We ran r2SCAN on Tl2BiF5 (Immm) and found that its m*_DOS (electrons) is 2.5 m_e, its effective density of states at the conduction band edge at 300 K is 9.7e+19 cm⁻³, its splitting between the lowest and second-lowest conduction bands is 0.20 eV, its mh* is 1.2 m_e, its hole density-of-states effective mass is 2.4 m_e and its VB effective density of states at 300 K is 9.6e+19 cm⁻³. We ran r2SCAN on Ag5Te4 (I4/m) and found that its mean atoms-in-molecules (AIM) basin volume for Ag is 18.5 Å^3 and its mean atoms-in-molecules (AIM) basin volume for Te is 32.4 Å^3. We ran r2SCAN on La2ScZn (Imm2) and found that its size of the Zn NMR quadrupolar coupling CQ is 3.00 MHz and its frequency of the uppermost Zn NQR line is 0.896 MHz. When HfTiNiRh (F-43m) is calculated with r2SCAN, the interband contribution to ε2 at 3 eV is 16 and the interband contribution to ε2 at 5 eV is 13. When Gd6CoCl10 (P-1) is calculated with r²SCAN+rVV10, the m*_DOS (electrons) is 13 m_e, the effective density of states at the conduction band edge at 300 K is 1.2e+21 cm⁻³, the energy separation to the next conduction band of the same spin is 0.25 eV, the mh* is 9.0 m_e, the hole density-of-states effective mass is 4.8 m_e and the VB effective density of states at 300 K is 2.6e+20 cm⁻³. When Ti4GeC2As (P-6m2) is calculated with r2SCAN, the D(EF) is 0.35 per eV per atom. We ran GW (G0W0 from r²SCAN) on K2ReH9 (P-62m) and found that its calculated band gap is 7.94 eV. When AmIF (P4/nmm) is calculated with r²SCAN+rVV10, the effective mass of conduction electrons within the a–b plane is 0.88 m_e and the conduction-band effective mass along c is 0.59 m_e.